mBJ gives MgTiO3 [P4mm, #99] (remark: doubtful) a hole eff. mass (directional harmonic avg.) of 1.536 m_e.
DFT-PBE predicts that Sc2InGaO6 [R3] (+1.5% biaxial strain in the (0001) plane) (remark: doubtful) has a hole eff. mass (directional harmonic avg.) of 2.870 m_e.
RPBE predicts that HfZr2O6 [Immm, #71] (remark: doubtful) has a hole eff. mass (directional harmonic avg.) of 0.717 m_e.
DFT-r2SCAN gives SnSi11 [R3, #146] a hole eff. mass (directional harmonic avg.) of 0.247 m_e, a Voigt–Reuss–Hill shear modulus of 62.33 GPa, a Young's modulus (Voigt–Reuss–Hill average) of 151.9 GPa, a C11 of 183.1 GPa and a C12 of 49.77 GPa.
DFT-PBE predicts that CsRbZrCl6 [F-43m, #216] (-1.6% strain applied along the [110] axis) (remark: doubtful) has a hole eff. mass (directional harmonic avg.) of 2.071 m_e.
DFT (LDA) gives GeC5 [P3m1, #156] (+2.4% biaxial strain in (0001), no Poisson relaxation) a hole eff. mass (directional harmonic avg.) of 0.450 m_e, an elastic strain energy of 19.90 meV per atom and a ⟨σ∥⟩ (tension positive) of 17.03 GPa.
DFT-r2SCAN predicts that NaLaZr2O6 [Pmma, #51] (remark: doubtful) has a hole eff. mass (directional harmonic avg.) of 1.184 m_e.
GFN1-xTB (tight binding) predicts that SnSi6Ge7 [R3] (-1.6% biaxial strain in the (0001) plane) (remark: doubtful: the gap is so narrow that the bands may be inverted) has a hole eff. mass (directional harmonic avg.) of 0.205 m_e.
DFT-PBEsol gives GaInB2N4 [Cm] a hole eff. mass (directional harmonic avg.) of 0.686 m_e.
DFT-PBEsol gives Na2CO3 [C2/m] (+1% uniaxial strain along [001]) (remark: doubtful) a hole eff. mass (directional harmonic avg.) of 2.920 m_e.
DFT-PBEsol gives ordered Sc0.4In0.2Ga0.4N [R-3m, #166] a hole eff. mass (directional harmonic avg.) of 0.685 m_e.
DFT-PBEsol gives ordered Ba0.5Sr0.5HfO3 [P4/mmm, #123] (under +3.6% shear between [110] and [001]) (remark: doubtful) a hole eff. mass (directional harmonic avg.) of 1.240 m_e.
DFT (LDA) gives ordered Ge0.5Si2.5N4 [Pm, #6] ((001)-plane biaxial strain: -3%) a hole eff. mass (directional harmonic avg.) of 1.328 m_e.
DFT-PBEsol gives vacancy-ordered double perovskite Cs2HfCl6 (remark: doubtful) a hole eff. mass (directional harmonic avg.) of 1.855 m_e.
DFT-PBE predicts that HfZrN2F2 [P-4m2] has a hole eff. mass (directional harmonic avg.) of 1.550 m_e.
RPBE predicts that cristobalite-type BPO4 (remark: doubtful) has a hole eff. mass (directional harmonic avg.) of 3.888 m_e.
PBE+D3(BJ) predicts that MgSnO2 [Imma, #74] (-1.2% strain applied along the [010] axis) (remark: doubtful) has a hole eff. mass (directional harmonic avg.) of 0.490 m_e.
DFT-PBEsol gives Y2Sc3In2N7 [R3m, #160] ((0001)-plane biaxial strain: -1%) a hole eff. mass (directional harmonic avg.) of 0.419 m_e, an elastic strain energy of 3.478 meV per atom and a ⟨σ∥⟩ (tension positive) of -4.350 GPa.
LAK gives ordered Sn0.125Si0.875C [Cm, #8] (under +1.5% shear between [001] and [010]) a hole eff. mass (directional harmonic avg.) of 0.717 m_e.
PBEsol+D3 predicts that AlB3N3P [Pmm2, #25] (P = 3 GPa) (remark: doubtful) has a hole eff. mass (directional harmonic avg.) of 0.453 m_e.
DFT-PBE predicts that InAlO3 [Cc, #9] (+3% strain applied along the [010] axis) (remark: doubtful) has a hole eff. mass (directional harmonic avg.) of 8.683 m_e.
DFT-r2SCAN gives HgBe3S2Se2 [Pmm2, #25] ((010)-plane biaxial strain: +2%) a hole eff. mass (directional harmonic avg.) of 0.689 m_e, an elastic strain energy of 7.292 meV per atom and a ⟨σ∥⟩ (tension positive) of 3.185 GPa.
revPBE+D3(BJ) gives GeF2 [Pnma, #62] ((001)-plane biaxial strain: +1.5%) (remark: doubtful) a hole eff. mass (directional harmonic avg.) of 5.284 m_e.
DFT-PBEsol gives CdBe3S3Se [P3m1] a hole eff. mass (directional harmonic avg.) of 0.692 m_e, a Voigt–Reuss–Hill shear modulus of 40.41 GPa, a Young's modulus (Voigt–Reuss–Hill average) of 103.4 GPa, a C11 of 127.6 GPa and a C12 of 47.74 GPa.
optB88-vdW predicts that K3Sb2Cl9 [P321, #150] (+3% biaxial strain in (0001), no Poisson relaxation) has a hole eff. mass (directional harmonic avg.) of 0.854 m_e.
GLLB-SC gives Li5SbO5 [C2/m, #12] (-1.5% strain applied along the [001] axis) (remark: doubtful) a hole eff. mass (directional harmonic avg.) of 1.448 m_e.
DFT-PBEsol gives NaMgAlS3 [C2/c, #15] (remark: doubtful) a hole eff. mass (directional harmonic avg.) of 0.842 m_e.
AM05 predicts that Tl2Na3Ag3Se4 [Cm, #8] has a hole eff. mass (directional harmonic avg.) of 0.931 m_e.
DFT-PBE predicts that CdZn5O6 [P3m1, #156] ((0001)-plane biaxial strain: -0.5%) (remark: doubtful: the gap is so narrow that the bands may be inverted) has a hole eff. mass (directional harmonic avg.) of 0.295 m_e.
GLLB-SC gives InGa5N6 [Cm, #8] a hole eff. mass (directional harmonic avg.) of 0.525 m_e.
TASK gives ordered Sn0.5Ge0.5C [Cm, #8] a hole eff. mass (directional harmonic avg.) of 0.354 m_e.
GLLB-SC predicts that GaBP2 [P3m1, #156] ((0001)-plane biaxial strain: +1.6%) has a hole eff. mass (directional harmonic avg.) of 0.333 m_e.